Simulation summary

HfO2 in Pnma, no. 62 was studied in HSE06 hybrid DFT, where its calculated band gap E_g equals 6.4 eV. Measurements on HfO2 (phase not stated) find a band gap of 6.0 eV (gate oxide).
NbPdGeSi in Pmn21, no. 31 was studied in r2SCAN meta-GGA (remark: without LO-TO splitting), where its highest optical phonon frequency at Γ equals 361 cm^-1.
Within r2SCAN meta-GGA, ordered Hf0.5Zr0.5N in P4/mmm, no. 123 is found to have a mean atomic volume of 12 A^3/atom.
ordered Sc0.25In0.25Al0.5N in R3m, no. 160 (ε_biax = +1.5% in the (0001) plane) was studied in HSE06 hybrid DFT, where its calculated band gap E_g equals 2.8 eV.
Within DFT (PBEsol), ordered Ga0.75Al0.25P0.5Sb0.5 in P3m1, no. 156 is found to have a bulk modulus K of 63 GPa.
Within r2SCAN meta-GGA, Ag2CuAl in P4/mmm, no. 123 is found to have a calculated band gap E_g of 0.0 eV.
Within PBEsol+SOC, L12 TaRh3 in Pm-3m (remark: without LO-TO splitting) is found to have a highest optical phonon frequency at Γ of 229 cm^-1.
Ca3Hg2Ga in P4/mmm was studied in DFT (PBEsol) (remark: without LO-TO splitting), where its highest optical phonon frequency at Γ equals 177 cm^-1.